DD-RSH-CAM gives a Ta atom occupying an In lattice site (TaIn) in In3AlAs4 (P-43m, cubic) (alloy with ordered site occupancies) an E_ZPL (electron capture, initial charge +2) of 0.84 eV, an E_rel (e⁻ capture at q = +2) of 0.11 eV, a mean phonon energy ħω for electron capture at q = +2 of 30 meV, a lower limit of the Huang-Rhys parameter for electron capture at q = +2 of 3.8, a classical barrier for nonradiative electron capture in the +2 charge state of 1.16 eV and a peak emission energy Eem for electron capture at charge +2 (if radiative) of 0.73 eV.

harmonic transition-state theory on r2SCAN+rVV10//rev-vdW-DF2 gives the reaction HCOOH* → CHOH* + O* on Ru(0001) precovered with 2.9 TMM per nm² (1.02 nm² cell, tmm: trimethylenemethane) (remark: the same calculation in rev-vdW-DF2 missed its lab check on clean surfaces' barriers; an adsorbed state may be short-lived; the barrier may be too high, as the path starts above the reactants' lowest state) a log10(k_rev/s⁻¹) at 300 °C, per site at unit coverages of 0.9.

r2SCAN+rVV10 gives the band of the rock of NH2 bonded to two Mo (mixed with the twist of NH2 bonded to two Mo; the higher in wavenumber of 2 such; one mode per cell) at the reacting site after the step NH3 → NH2* + H* (NH3 dissociates at a bond to H) on Mo(110)-(2×1)-O with O in threefold hollows at half-monolayer coverage (lateral cell size 1.1 nm²) (remark: the product may have lower forms) a contribution of the assigned motion to the band of 49 %.

r²SCAN gives an O atom (bonded to 3 Ga; 3.66 Å from the defect) at an O vacancy holding two H (charge +2; as one H on metal and a hydroxyl; the missing O was bonded to 2 Ga and 2 Zn; nearest metals Ga at 1.9 Å, Zn at 1.9 Å, Ga at 2.4 Å, Zn at 2.5 Å and Zn at 3.3 Å) in a-Ga-Zn-O (cation ratio Ga:Zn = 2:1) (remark: such values missed their lab check; a learned potential made the glass) a C_Q (e²qQ/h) of ¹⁷O of 5.08 MHz and an asymmetry parameter η of the electric field gradient tensor of 0.77.

r²SCAN predicts that interstitial Be in CoSi2 (Fm-3m) (remark: not checked against measurements) has a dissolution energy of Be, referenced to bulk Be of 0.66 eV.

r²SCAN predicts that the substitutional-interstitial Mn-F pair (Mn on the Cu site) in CuAl2 (I4/mcm, tetragonal) (θ-phase, 96 lattice sites per supercell, pair distance 4.59 Å, sharing no host neighbours, F sitting next to 2 Al atoms) (remark: not checked against measurements; the functionals find different magnetic states) has a pair binding energy (positive when binding is favorable) of -0.009 eV.

rev-vdW-DF2 gives HCOOH* → HCO* + OH* on CH2CHCH2/Ir(211) (CH2CHCH2 precoverage = 1.8 nm⁻²) (simulation cell of 1.09 nm² in the surface plane) (remark: this method missed its lab check on clean surfaces' barriers) an activation energy from the adsorbed reactant of 0.50 eV, a transition-state energy relative to the separately adsorbed products of 1.23 eV and a transition-state energy relative to that on the clean surface, both referenced to the gas phase of 0.04 eV.

HISS predicts that Pt on Zr's site in monoclinic ZrO2 (P21/c) (net spin 1 μB at charge -1 and 0 μB at charge -2, in a metastable form at charge -1) (remark: one charge is never the lowest (negative U); such barriers missed their lab check, and real ones can be far lower) has an Eb,n (classical, CC diagram, q = -1 before capture) of 1.01 eV and an electron capture barrier from Marcus theory (initial charge state -1) of 1.06 eV.